Computed values

ZrSn2Se6 (C2/m)
functional: rVV10
volumetric mass density: 5.504 g cm⁻³
mean nearest-neighbour (NN) spacing: 2.753 Å
lattice constant a: 13.72 Å
unit cell dimension b: 3.889 Å
unit-cell edge length c: 9.301 Å
∠(a, c) of the conventional cell: 102.8 deg